{"compound": "VCoGe", "space_group": "F-43m", "method": "r2SCAN meta-GGA", "remark": "without LO-TO splitting", "highest-frequency Γ mode without LO–TO splitting [cm^-1]": 300}
{"compound": "Sn1 Sr2 Te3", "space_group": "Immm, orthorhombic", "method": "r2SCAN+rVV10", "remark": "has imaginary modes; without LO-TO splitting", "highest-frequency Γ mode without LO–TO splitting [cm^-1]": 143}